Computed values

bare C54-TiSi2(001), surface Ti atom (bonded to 8 Si, and to Cl and Mo of the adsorbate; level with the adsorbate-free surface's top heavy atom) beside intact adsorbed MoOCl4, coverage 0.64 per nm² by RPBE ΔSCF on r2SCAN+rVV10 geometries (remark: its lab check passed, but had no case like this; the thin slab distorts; the surface is metastable, as it has a lower form; partly dissociated, with a bond stretched by over 18%; at best metastable, as a reacted form is lower) -> core-level Ti 2p3/2 binding-energy shift (relative to the substrate's own line) 0.63 eV
pristine TiN(100), surface Ti atom (bonded to 5 N, and to Cl of the adsorbate; 0.1 Å above the adsorbate-free surface's top heavy atom; one of 2 alike) beside reacted SOCl2 (split into OS (on Ti) and 2 × Cl (on Ti)), 0.86 nm⁻² coverage by r2SCAN ΔSCF on r2SCAN+rVV10 geometries (remark: its lab check passed, but had no case like this; other products may be lower) -> core-level Ti 2p3/2 binding-energy shift (relative to the substrate's own line) 0.60 eV, initial-state part of the Ti 2p3/2 shift (relative to the substrate's own line) 0.66 eV, final-state (screening) part of the Ti 2p3/2 shift (relative to the substrate's own line) -0.06 eV
bare CoSi2(111), ending in a Si-Co-Si trilayer, Ti atom (in I3Ti; bonded to 3 I, and to 4 Si and 3 Co of the surface) of reacted TiI4 (split into I3Ti (on Co and Si) and I (on Co and Si)), coverage 0.91 per nm² by r2SCAN ΔSCF on r2SCAN+rVV10 geometries (remark: not checked against measurements; other products may be lower; less sure for a transition metal in a compound) -> core-level Ti 2p3/2 binding-energy shift (relative to Ti bonded to 4 I in gaseous titanium tetraiodide, after adding the adsorbate-free surface's work function) -3.55 eV, initial-state part of the Ti 2p3/2 shift (relative to Ti bonded to 4 I in gaseous titanium tetraiodide, after adding the adsorbate-free surface's work function) -0.98 eV, final-state (screening) part of the Ti 2p3/2 shift (relative to Ti bonded to 4 I in gaseous titanium tetraiodide, after adding the adsorbate-free surface's work function) -2.57 eV
hydroxylated anatase TiO2(001) surface (4.7 terminal OH/nm²), Ti atom (in Br2HOTi; bonded to O and 2 Br, and to 2 O of the surface) of the adsorbed product of the step O-TiBr3* + H2O → O-TiBr2(OH)* + HBr (earlier: TiBr4 binds at O-H and loses Br as HBr), 0.78 nm⁻² coverage by r2SCAN ΔSCF on r2SCAN+rVV10 geometries (remark: its lab check passed, but had no case like this; the real surface's full reconstruction is left out; the product may have lower forms; less sure for a transition metal in a compound) -> core-level Ti 2p3/2 binding-energy shift (relative to the substrate's own line) -0.62 eV, initial-state part of the Ti 2p3/2 shift (relative to the substrate's own line) -0.75 eV, final-state (screening) part of the Ti 2p3/2 shift (relative to the substrate's own line) 0.13 eV
β-Si3N4(0001) with 6.0 OH and 6.0 NH per nm², Ti atom (in C8H25N4Ti; bonded to 4 N, and to O of the surface) of reacted Ti(NMe2)4 (turned into C8H25N4Ti (with H from the slab, on O)), coverage 0.67 per nm² by HSE06 ΔSCF on r2SCAN+rVV10 geometries (remark: not checked against measurements; the surface is metastable, as it has a lower form; other products may be lower; less sure for a transition metal in a compound) -> core-level Ti 2p3/2 binding-energy shift (relative to Ti bonded to 4 N in gaseous Ti(NMe2)4) 0.67 eV
adsorbate-free Co (0001) facet, Ti atom (in Cl3Ti; bonded to 3 Cl, and to 2 Co of the surface) of the adsorbed product of the step TiCl4 → TiCl3* + Cl*, 1.19 nm⁻² coverage by RPBE ΔSCF on r2SCAN+rVV10 geometries (remark: not checked against measurements; the product may have lower forms; about the mean of a spin-split line; less sure for a transition metal in a compound) -> core-level Ti 2p3/2 binding-energy shift (relative to Ti bonded to 4 Cl in gaseous TiCl4, after adding the adsorbate-free surface's work function) -5.14 eV
hydroxylated bixbyite In2O3(111) substrate with 3.4 × 10¹⁴ bridging OH groups/cm², Ti atom (in C6H18N3Ti; bonded to 3 N, and to O of the surface) of the adsorbed product of the step O-H* + Ti(NMe2)4 → O-Ti(NMe2)3* + HNMe2, 0.56 nm⁻² coverage by PBEsol ΔSCF on r2SCAN+rVV10 geometries (remark: not checked against measurements; the product may have lower forms; less sure for a transition metal in a compound) -> core-level Ti 2p3/2 binding-energy shift (relative to Ti bonded to 4 N in gaseous Ti(NMe2)4) -0.11 eV
amorphous InGaZnO4 with 6.9 OH groups/nm², Ti atom (in C4H13N2OTi; bonded to O and 2 N, and to 2 O of the surface) of the adsorbed product of the step O-Ti(NMe2)3* + H2O → O-Ti(NMe2)2(OH)* + HNMe2 (earlier: Ti(NMe2)4 binds at O-H and loses NMe2 as HNMe2), 0.86 nm⁻² coverage by r2SCAN ΔSCF on r2SCAN+rVV10 geometries (remark: not checked against measurements; one small patch, and a learned potential made the glass; the surface is metastable, as it has a lower form; the product may have lower forms; less sure for a transition metal in a compound) -> core-level Ti 2p3/2 binding-energy shift (relative to Ti bonded to 4 N in gaseous Ti(NMe2)4) 0.91 eV, initial-state part of the Ti 2p3/2 shift (relative to Ti bonded to 4 N in gaseous Ti(NMe2)4) 1.56 eV, final-state (screening) part of the Ti 2p3/2 shift (relative to Ti bonded to 4 N in gaseous Ti(NMe2)4) -0.65 eV
(110) surface of tungsten with a 2×1 superstructure of oxygen in threefold hollows at half-monolayer coverage, Ti atom (in Cl3Ti; bonded to 3 Cl, and to 2 O of the surface) of the adsorbed product of the step TiCl4 → TiCl3* + Cl*, 0.88 nm⁻² coverage by PBEsol ΔSCF on r2SCAN+rVV10 geometries (remark: not checked against measurements; the product may have lower forms; less sure for a transition metal in a compound) -> core-level Ti 2p3/2 binding-energy shift (relative to Ti bonded to 4 Cl in gaseous TiCl4, after adding the adsorbate-free surface's work function) -3.98 eV
amorphous SiO2 with 4.1 OH groups/nm², Ti atom (in I2Ti; bonded to 2 I, and to 2 O of the surface) of the adsorbed product of the step O-H* + O-TiI3* → (O)2TiI2* + HI (earlier: TiI4 binds at O-H and loses I as HI), 0.69 nm⁻² coverage by r2SCAN ΔSCF on r2SCAN+rVV10 geometries (remark: not checked against measurements; one small patch, and a learned potential made the glass; the surface is metastable, as it has a lower form; the product may have lower forms; less sure for a transition metal in a compound) -> core-level Ti 2p3/2 binding-energy shift (relative to Ti bonded to 4 I in gaseous titanium tetraiodide) 0.23 eV, initial-state part of the Ti 2p3/2 shift (relative to Ti bonded to 4 I in gaseous titanium tetraiodide) 0.26 eV, final-state (screening) part of the Ti 2p3/2 shift (relative to Ti bonded to 4 I in gaseous titanium tetraiodide) -0.03 eV